An I atom (bonded to Ti, and to Si of the surface) of intact adsorbed TiI4 on clean Si-Co-Si trilayer-terminated CoSi₂(111) (surface coverage 0.91 nm⁻²) was studied in PBEsol ΔSCF on r²SCAN+rVV10 geometries (remark: its lab check passed, but had no case like this; partly dissociated, with a bond stretched by over 18%; at best metastable, as a reacted form is lower), where its I 3d5/2 BE (vs. E_F, one-point calibration to experiment) equals 619.46 eV. An I atom (bonded to 2 Zr of the surface) of reacted TiI4 (split into I3Ti (on O and Zr) and I (on Zr)) on bare monoclinic-phase ZrO₂ (1̄11) substrate (surface coverage 0.75 nm⁻²) was studied in PBEsol ΔSCF on r²SCAN+rVV10 geometries (remark: its lab check passed, but had no case like this; other products may be lower), where its E_B(I 3d5/2) (adsorbate-free surface E_vac = 0, calibrated to one experimental line) equals 623.98 eV.